Simulation summary

r2SCAN run on amorphous W58Ni28Si14 (remark: a learned potential made the glass) finished: phonon heat capacity C_v(100 K) in the harmonic approximation = 0.119 J g⁻¹ K⁻¹, phonon heat capacity C_v(150 K) in the harmonic approximation = 0.151 J g⁻¹ K⁻¹, phonon heat capacity C_v(200 K) in the harmonic approximation = 0.167 J g⁻¹ K⁻¹, phonon heat capacity C_v(250 K) in the harmonic approximation = 0.176 J g⁻¹ K⁻¹, phonon heat capacity C_v(300 K) in the harmonic approximation = 0.182 J g⁻¹ K⁻¹, phonon heat capacity C_v(400 K) in the harmonic approximation = 0.188 J g⁻¹ K⁻¹
r²SCAN+rVV10 run on amorphous La0.5Hf0.2Y0.16Ta0.14O1.74 (remark: a learned potential made the glass) finished: phonon heat capacity C_v(100 K) in the harmonic approximation = 0.153 J g⁻¹ K⁻¹, phonon heat capacity C_v(150 K) in the harmonic approximation = 0.218 J g⁻¹ K⁻¹, phonon heat capacity C_v(200 K) in the harmonic approximation = 0.265 J g⁻¹ K⁻¹, phonon heat capacity C_v(250 K) in the harmonic approximation = 0.298 J g⁻¹ K⁻¹, phonon heat capacity C_v(300 K) in the harmonic approximation = 0.320 J g⁻¹ K⁻¹, phonon heat capacity C_v(400 K) in the harmonic approximation = 0.348 J g⁻¹ K⁻¹
r²SCAN+rVV10 run on amorphous Ge15Te78Se7 (remark: a learned potential made the glass) finished: phonon heat capacity C_v(500 K) in the harmonic approximation = 0.213 J g⁻¹ K⁻¹, phonon heat capacity C_v(600 K) in the harmonic approximation = 0.214 J g⁻¹ K⁻¹
r²SCAN+rVV10 run on amorphous Ge14As8Te78 (remark: a learned potential made the glass) finished: phonon heat capacity C_v(100 K) in the harmonic approximation = 0.176 J g⁻¹ K⁻¹, phonon heat capacity C_v(150 K) in the harmonic approximation = 0.195 J g⁻¹ K⁻¹, phonon heat capacity C_v(200 K) in the harmonic approximation = 0.203 J g⁻¹ K⁻¹, phonon heat capacity C_v(250 K) in the harmonic approximation = 0.207 J g⁻¹ K⁻¹, phonon heat capacity C_v(300 K) in the harmonic approximation = 0.210 J g⁻¹ K⁻¹, phonon heat capacity C_v(400 K) in the harmonic approximation = 0.212 J g⁻¹ K⁻¹
r²SCAN+rVV10 run on amorphous Hf0.52Ti0.48Ox (remark: a learned potential made the glass) finished: phonon heat capacity C_v(100 K) in the harmonic approximation = 0.146 J g⁻¹ K⁻¹, phonon heat capacity C_v(150 K) in the harmonic approximation = 0.226 J g⁻¹ K⁻¹, phonon heat capacity C_v(200 K) in the harmonic approximation = 0.290 J g⁻¹ K⁻¹, phonon heat capacity C_v(250 K) in the harmonic approximation = 0.339 J g⁻¹ K⁻¹, phonon heat capacity C_v(300 K) in the harmonic approximation = 0.375 J g⁻¹ K⁻¹, phonon heat capacity C_v(400 K) in the harmonic approximation = 0.421 J g⁻¹ K⁻¹
r²SCAN+rVV10 run on amorphous In0.8Si0.2O1.6 (remark: a learned potential made the glass) finished: phonon heat capacity C_v(100 K) in the harmonic approximation = 0.177 J g⁻¹ K⁻¹, phonon heat capacity C_v(150 K) in the harmonic approximation = 0.254 J g⁻¹ K⁻¹, phonon heat capacity C_v(200 K) in the harmonic approximation = 0.315 J g⁻¹ K⁻¹, phonon heat capacity C_v(250 K) in the harmonic approximation = 0.360 J g⁻¹ K⁻¹, phonon heat capacity C_v(300 K) in the harmonic approximation = 0.394 J g⁻¹ K⁻¹, phonon heat capacity C_v(400 K) in the harmonic approximation = 0.439 J g⁻¹ K⁻¹
r2SCAN run on amorphous Co0.51B0.25Cr0.16Al0.08 (remark: a learned potential made the glass) finished: phonon heat capacity C_v(500 K) in the harmonic approximation = 0.537 J g⁻¹ K⁻¹, phonon heat capacity C_v(600 K) in the harmonic approximation = 0.548 J g⁻¹ K⁻¹
r²SCAN+rVV10 run on amorphous Ta0.5Si0.43Ti0.07O2.25 (remark: a learned potential made the glass) finished: phonon heat capacity C_v(500 K) in the harmonic approximation = 0.478 J g⁻¹ K⁻¹, phonon heat capacity C_v(600 K) in the harmonic approximation = 0.501 J g⁻¹ K⁻¹
r2SCAN run on amorphous Co55Fe35B10 (remark: a learned potential made the glass) finished: phonon heat capacity C_v(500 K) in the harmonic approximation = 0.450 J g⁻¹ K⁻¹, phonon heat capacity C_v(600 K) in the harmonic approximation = 0.456 J g⁻¹ K⁻¹
r²SCAN+rVV10 run on amorphous Ge47In19Se34 (remark: a learned potential made the glass) finished: phonon heat capacity C_v(100 K) in the harmonic approximation = 0.212 J g⁻¹ K⁻¹, phonon heat capacity C_v(150 K) in the harmonic approximation = 0.252 J g⁻¹ K⁻¹, phonon heat capacity C_v(200 K) in the harmonic approximation = 0.271 J g⁻¹ K⁻¹, phonon heat capacity C_v(250 K) in the harmonic approximation = 0.281 J g⁻¹ K⁻¹, phonon heat capacity C_v(300 K) in the harmonic approximation = 0.287 J g⁻¹ K⁻¹, phonon heat capacity C_v(400 K) in the harmonic approximation = 0.293 J g⁻¹ K⁻¹
r²SCAN+rVV10 run on amorphous Ta0.52Ti0.21Nb0.07Te0.2O2.29 (remark: a learned potential made the glass) finished: phonon heat capacity C_v(500 K) in the harmonic approximation = 0.419 J g⁻¹ K⁻¹, phonon heat capacity C_v(600 K) in the harmonic approximation = 0.434 J g⁻¹ K⁻¹
r²SCAN+rVV10 run on amorphous silicon-boron-carbon-hydrogen (52 at.% Si, 7 at.% B, 23 at.% C and 18 at.% H, mass density 1.902 g cm⁻³) (remark: a learned potential made the glass) finished: phonon heat capacity C_v(100 K) in the harmonic approximation = 0.279 J g⁻¹ K⁻¹, phonon heat capacity C_v(150 K) in the harmonic approximation = 0.463 J g⁻¹ K⁻¹, phonon heat capacity C_v(200 K) in the harmonic approximation = 0.618 J g⁻¹ K⁻¹, phonon heat capacity C_v(250 K) in the harmonic approximation = 0.743 J g⁻¹ K⁻¹, phonon heat capacity C_v(300 K) in the harmonic approximation = 0.841 J g⁻¹ K⁻¹, phonon heat capacity C_v(400 K) in the harmonic approximation = 0.980 J g⁻¹ K⁻¹
r²SCAN+rVV10 run on amorphous Se0.73As0.17Ge0.1 (remark: a learned potential made the glass) finished: phonon heat capacity C_v(100 K) in the harmonic approximation = 0.223 J g⁻¹ K⁻¹, phonon heat capacity C_v(150 K) in the harmonic approximation = 0.265 J g⁻¹ K⁻¹, phonon heat capacity C_v(200 K) in the harmonic approximation = 0.286 J g⁻¹ K⁻¹, phonon heat capacity C_v(250 K) in the harmonic approximation = 0.298 J g⁻¹ K⁻¹, phonon heat capacity C_v(300 K) in the harmonic approximation = 0.305 J g⁻¹ K⁻¹, phonon heat capacity C_v(400 K) in the harmonic approximation = 0.312 J g⁻¹ K⁻¹
r²SCAN+rVV10 run on amorphous Ti0.56Ta0.37Lu0.07O2.15 (remark: a learned potential made the glass) finished: phonon heat capacity C_v(100 K) in the harmonic approximation = 0.162 J g⁻¹ K⁻¹, phonon heat capacity C_v(150 K) in the harmonic approximation = 0.249 J g⁻¹ K⁻¹, phonon heat capacity C_v(200 K) in the harmonic approximation = 0.318 J g⁻¹ K⁻¹, phonon heat capacity C_v(250 K) in the harmonic approximation = 0.371 J g⁻¹ K⁻¹, phonon heat capacity C_v(300 K) in the harmonic approximation = 0.410 J g⁻¹ K⁻¹, phonon heat capacity C_v(400 K) in the harmonic approximation = 0.462 J g⁻¹ K⁻¹
r²SCAN+rVV10 run on amorphous Se0.61Ge0.25Sb0.09Te0.05 (remark: a learned potential made the glass) finished: phonon heat capacity C_v(100 K) in the harmonic approximation = 0.206 J g⁻¹ K⁻¹, phonon heat capacity C_v(150 K) in the harmonic approximation = 0.246 J g⁻¹ K⁻¹, phonon heat capacity C_v(200 K) in the harmonic approximation = 0.266 J g⁻¹ K⁻¹, phonon heat capacity C_v(250 K) in the harmonic approximation = 0.276 J g⁻¹ K⁻¹, phonon heat capacity C_v(300 K) in the harmonic approximation = 0.283 J g⁻¹ K⁻¹, phonon heat capacity C_v(400 K) in the harmonic approximation = 0.289 J g⁻¹ K⁻¹
r²SCAN+rVV10 run on amorphous Se0.74Te0.2Ge0.06 (remark: a learned potential made the glass) finished: phonon heat capacity C_v(100 K) in the harmonic approximation = 0.211 J g⁻¹ K⁻¹, phonon heat capacity C_v(150 K) in the harmonic approximation = 0.243 J g⁻¹ K⁻¹, phonon heat capacity C_v(200 K) in the harmonic approximation = 0.258 J g⁻¹ K⁻¹, phonon heat capacity C_v(250 K) in the harmonic approximation = 0.266 J g⁻¹ K⁻¹, phonon heat capacity C_v(300 K) in the harmonic approximation = 0.271 J g⁻¹ K⁻¹, phonon heat capacity C_v(400 K) in the harmonic approximation = 0.276 J g⁻¹ K⁻¹
r2SCAN run on amorphous Fe0.78B0.13Co0.09 (remark: a learned potential made the glass; some cells are partly ordered) finished: phonon heat capacity C_v(100 K) in the harmonic approximation = 0.236 J g⁻¹ K⁻¹, phonon heat capacity C_v(150 K) in the harmonic approximation = 0.330 J g⁻¹ K⁻¹, phonon heat capacity C_v(200 K) in the harmonic approximation = 0.384 J g⁻¹ K⁻¹, phonon heat capacity C_v(250 K) in the harmonic approximation = 0.417 J g⁻¹ K⁻¹, phonon heat capacity C_v(300 K) in the harmonic approximation = 0.437 J g⁻¹ K⁻¹, phonon heat capacity C_v(400 K) in the harmonic approximation = 0.460 J g⁻¹ K⁻¹
r²SCAN+rVV10 run on amorphous B0.76N0.24 (mass density 2.393 g cm⁻³) (remark: a learned potential made the glass) finished: phonon heat capacity C_v(500 K) in the harmonic approximation = 1.54 J g⁻¹ K⁻¹, phonon heat capacity C_v(600 K) in the harmonic approximation = 1.69 J g⁻¹ K⁻¹
r2SCAN run on amorphous Co0.65B0.25Si0.1 (remark: a learned potential made the glass) finished: phonon heat capacity C_v(100 K) in the harmonic approximation = 0.219 J g⁻¹ K⁻¹, phonon heat capacity C_v(150 K) in the harmonic approximation = 0.326 J g⁻¹ K⁻¹, phonon heat capacity C_v(200 K) in the harmonic approximation = 0.396 J g⁻¹ K⁻¹, phonon heat capacity C_v(250 K) in the harmonic approximation = 0.441 J g⁻¹ K⁻¹, phonon heat capacity C_v(300 K) in the harmonic approximation = 0.472 J g⁻¹ K⁻¹, phonon heat capacity C_v(400 K) in the harmonic approximation = 0.509 J g⁻¹ K⁻¹
r²SCAN+rVV10 run on amorphous Ga36Sn24In20Zn20 oxide (remark: a learned potential made the glass) finished: phonon heat capacity C_v(100 K) in the harmonic approximation = 0.184 J g⁻¹ K⁻¹, phonon heat capacity C_v(150 K) in the harmonic approximation = 0.270 J g⁻¹ K⁻¹, phonon heat capacity C_v(200 K) in the harmonic approximation = 0.336 J g⁻¹ K⁻¹, phonon heat capacity C_v(250 K) in the harmonic approximation = 0.386 J g⁻¹ K⁻¹, phonon heat capacity C_v(300 K) in the harmonic approximation = 0.422 J g⁻¹ K⁻¹, phonon heat capacity C_v(400 K) in the harmonic approximation = 0.468 J g⁻¹ K⁻¹
r²SCAN+rVV10 run on amorphous silicon yttrium aluminum oxynitride (Si0.49Y0.3Al0.21O1.023N0.481) (remark: a learned potential made the glass) finished: phonon heat capacity C_v(500 K) in the harmonic approximation = 0.744 J g⁻¹ K⁻¹, phonon heat capacity C_v(600 K) in the harmonic approximation = 0.785 J g⁻¹ K⁻¹
r²SCAN+rVV10 run on amorphous As31Te50Se19 (remark: a learned potential made the glass) finished: phonon heat capacity C_v(500 K) in the harmonic approximation = 0.241 J g⁻¹ K⁻¹, phonon heat capacity C_v(600 K) in the harmonic approximation = 0.242 J g⁻¹ K⁻¹
r²SCAN+rVV10 run on amorphous Zn0.57Al0.18Si0.18Sn0.07O1.34 (remark: a learned potential made the glass) finished: phonon heat capacity C_v(500 K) in the harmonic approximation = 0.659 J g⁻¹ K⁻¹, phonon heat capacity C_v(600 K) in the harmonic approximation = 0.686 J g⁻¹ K⁻¹
r2SCAN run on amorphous Co0.48Fe0.3Nb0.11P0.11 (remark: a learned potential made the glass) finished: phonon heat capacity C_v(500 K) in the harmonic approximation = 0.412 J g⁻¹ K⁻¹, phonon heat capacity C_v(600 K) in the harmonic approximation = 0.416 J g⁻¹ K⁻¹